Crystal; Space group; Functional; Result; lab value
CdCaSe2; #166; DFT (PBEsol); static dielectric constant 19.4; -
HRhS2; #31; r2SCAN+rVV10; formation energy -0.48 eV per atom; -
AgAuCd2; #225; DFT-LDA; "density of states within about 0.2 eV of the Fermi level 0.251 states/eV per atom; mean Fermi velocity 14.46 10⁵ m/s"; -
ZnO; P3m1; PBE0; calculated band gap 3.09 eV; ZnO (wurtzite, P63mc): band gap = 3.37 eV